Simulation summary

compound  space group  theory  remark  cell volume per atom [A^3/atom]
Al<sub>2</sub>Fe<sub>3</sub>Sn  P-3m1  r2SCAN  doubtful  13.8